First-principles data

compound; symmetry; system; theory; remark; result; measured
Ba2MgAsP; #12; -; derived from a search for surface states (r2SCAN); -; share of the crystal's semilocal gap that the face keeps 98 %; -
In5SnSb3Te; #20; -; r2SCAN+rVV10; -; computed band gap 0.10 eV; -
VNi2Pt; I4/mmm; -; DFT (r2SCAN); -; volume 12.2 Å³/atom; -
TmPd6Bi; #123; (111) slab; DFT (r2SCAN); -; surface energy 1.42 J/m2; -
Ti3InN; Pm-3m; -; r2SCAN+rVV10; -; "density 6.18 g/cm³; energy above competing phases 27 meV/atom; cohesive energy 5.45 eV/atom; states at Fermi level 0.45 per eV per atom"; density 6.15 g/cm³ (cubic, X-ray density)
CrIrO4; #109; neutral vacancy on the O sublattice, O-rich; DFT (r2SCAN); -; formation energy 3.62 eV; -
In2Hf5N3; #166; neutral vacancy on the N sublattice; DFT (r2SCAN); -; change of the net moment by a vacancy 0.00 μB; -
MgCuSn; #216; -; DFT (r2SCAN); -; "density 5.82 g/cm³; energy above competing phases -33 meV/atom; cohesive energy 3.14 eV/atom; states at Fermi level 0.33 per eV per atom"; -
cubic Na3SbSe4; -; -; r2SCAN+rVV10; -; "elongation of the equilibrium shape 1; flatness of the equilibrium shape 1; mean surface energy of the equilibrium shape 0.333 J/m²; formation energy of a 5 nm particle -0.807 eV per atom; sphericity of the equilibrium shape 0.94"; -
CaHo2Te2Se2; #10; (111) slab; r2SCAN+rVV10; -; surface energy 0.52 J/m2; -
Sb2SiTe4; #166; N interstitial; a hydrogen-like model (on r2SCAN+rVV10's band mass); a hydrogen-like estimate; defect's acceptor level, above the valence-band top 0.00 eV; -
ordered Hf0.25Ti0.75; #194; (10-10) slab; r2SCAN+rVV10; -; surface energy 2.34 J/m2; -
PrEu2; I4/mmm; -; DFT (r2SCAN); -; volume 40.1 Å³/atom; -
Y3In; #194; (10-13) slab; DFT (PBEsol); -; work function 3.31 eV; -
Li2(BF4)F; #15; -; DFT (r2SCAN); -; net magnetic moment 0.00 μB/atom; -
YSeF; Cmcm; (110) surface; DFT (r2SCAN); -; surface energy 0.54 J/m2; -